Computed values

## TbKGeS4 (space group P21)
r2SCAN and r2SCAN+rVV10 results
remark: signs depend on the cell's orientation
linear electro-optic coefficient r22: -3.81 pm/V
linear electro-optic coefficient r32: 1.17 pm/V
linear electro-optic coefficient r52: -0.78 pm/V
linear electro-optic coefficient r43: 0.62 pm/V
linear electro-optic coefficient r12: 0.48 pm/V
linear electro-optic coefficient r61: 0.27 pm/V

## Ni7Ca3B2 (space group R-3m), p-type transport
r2SCAN with spin–orbit coupling results
remark: The undoped crystal's own electrons and holes change the coefficient by 10 μV/K or more up to 10²¹ per cm³ at 300 K, up to 10²¹ at 600 K and up to 10²¹ at 900 K, and the second set's often at heavier doping and lower temperature too. Those values, of which some even have their sign reversed, hang on the overlap, and on giving electrons and holes the same relaxation time. r2SCAN can close a real gap. HSE06 gives these bands no gap
(S²σ/τ)_max at T = 300 K: 0.039 ×10¹⁰ W/(m K² s)

## orthorhombic antiperovskite Ca3SiO (space group Pnma), temp. 300 K
r2SCAN meta-GGA results
κph ∥ a: 3.3 W/(m K)
lattice thermal conductivity κl in the b direction: 3.4 W/(m K)
LTC along the c-axis: 3.6 W/(m K)

## MgTe6O13 (space group R-3)
r2SCAN meta-GGA results
rms displacement of Mg along c at 298 K: 0.085 Å
root mean square atomic displacement (Mg, ⊥ c, 298 K): 0.089 Å
rms displacement of Te along c at 298 K: 0.080 Å
root mean square atomic displacement (Te, ⊥ c, 298 K): 0.091 Å
rms displacement of O along c at 298 K: 0.103 Å
root mean square atomic displacement (O, ⊥ c, 298 K): 0.106 Å

## ZnMnO5P (space group C2/c)
HSE06 hybrid DFT results
high-frequency dielectric constant: 3.57
refractive index: 1.89
birefringence: 0.200
reflectance in the transparent region below the gap: 0.095
electronic polarizability: 9.94 Å³ per formula unit

## RhPS (space group Pca21)
r2SCAN meta-GGA results
wavenumber of the highest-lying longitudinal polar phonon: 483 cm-1

## rock-salt silver monofluoride (space group Fm-3m), p-type transport
HSE06 with spin–orbit coupling results
Seebeck coefficient α for a doping density of 1e+18/cm³ at 900 K: 845 uV/K
Seebeck coefficient α for a doping density of 1e+19/cm³ at 900 K: 722 uV/K
Seebeck coefficient α for a doping density of 1e+20/cm³ at 900 K: 524 uV/K
Seebeck coefficient α for a doping density of 1e+21/cm³ at 900 K: 326 uV/K

## Mo2WSe6 (space group P3m1)
r2SCAN+rVV10 and r2SCAN results
⟨ħω_LO⟩: 36 meV